DFT (r2SCAN) run on a-In-Ga-O (cation ratio In:Ga = 1:5), Ga atom (bonded to 6 O at 1.94 to 2.15 Å), defect-free, quenched sample 7 (remark: such values missed their lab check; a learned potential made the glass) finished: quadrupole coupling C_Q of ⁷¹Ga = 10.5 MHz, field-gradient asymmetry η = 0.77